Simulation summary

With PET-MAD-S 1.6 (machine-learned potential), we obtain for La incorporated on the Nb sublattice (next to 5 Au and 9 Nb) in tetragonal Au2Nb3 (I4/mmm) (1 in 15) a substitution energy of 0.79 eV.